Calculated properties

GGA-PBEsol predicts that the YScN2 (0 0 1) surface (I4_1/amd) (13.9 Å film) has a work function of 3.29 eV.

WC gives a neutral indium-on-gold antisite defect (site 2 of 6) in Au12AgIn3 (Amm2) (32-atom cell) an average DOS within approximately ±0.4 eV of the Fermi level of 0.299 states/eV per atom.

GGA-PBEsol gives Rb2In2As2O (C2/m) (remark: doubtful) a directionally averaged hole effective mass (harmonic mean) of 0.320 mₑ.

HSE06 predicts that a neutral aluminum vacancy (site 1 of 2) in Co2NiCuAl4 (Amm2) (32-atom cell, from the pure elements) (remark: doubtful: it includes the strain energy of another functional's geometry) has a defect formation energy of 1.57 eV.

HSE06 predicts that the InGa3AsSb3 (11-20) surface (R3m) (6.5 Å film) (remark: doubtful: it includes the strain energy of another functional's geometry) has a specific surface energy of 0.48 J m⁻².

BEEF-vdW gives a cobalt-on-nickel substitution in MoNiAl10 (R-3) (1 in 4) an average DOS within approximately ±0.4 eV of the Fermi level of 0.495 states/eV per atom.

r2SCAN+SOC gives the TaPt2 (0 0 1) surface (I4/mmm) (12.6 Å film) an average DOS within approximately ±0.2 eV of the Fermi level of 0.501 states/eV per atom.

r²SCAN gives the SrPtIn4 (1 1 0) surface (Cmcm) (8.8 Å film) a work function of 3.44 eV.